DFT results

| Crystal | Symmetry | Functional | Result |
|---|---|---|---|
| rhombohedral Tl2BaTe2 | R-3m | r2SCAN+rVV10 shifted to the HSE06 gap | refractive index at 589 nm (across c) 3.64; refractive index at 589 nm (along c) 3.32 |
| orthorhombic Li2SiTe3 | Cmc2_1 | r2SCAN+rVV10 shifted to the HSE06 gap | refractive index at 589 nm (along a) 2.78; refractive index at 589 nm (along b) 2.65; refractive index at 589 nm (along c) 2.94 |
| rhombohedral Tl3CuF6 | R-3m | r2SCAN shifted to the HSE06 gap | refractive index at 589 nm (across c) 2.68; refractive index at 589 nm (along c) 5.25 |
| rhombohedral Tl3(B12H12)Cl | R-3m | r2SCAN shifted to the HSE06 gap + spin-orbit coupling | refractive index at 589 nm (across c) 2.10; refractive index at 589 nm (along c) 2.09 |